- alpha-alumina (space group R-3c, No. 167), Fe_Al, charge +2, spin 3/2, about C3 symmetry, nucleus: Al with 6 O at 1.85 to 1.95 Å, 3.3 Å from the atom with the most spin, mean of 3 alike: DD-PBE0 on HSE06 geometries (remark: the isotropic part lacks core polarization) isotropic ²⁷Al hyperfine coupling a 1.11 MHz, axial ²⁷Al hyperfine coupling b (A∥ = a + 2b) 0.70 MHz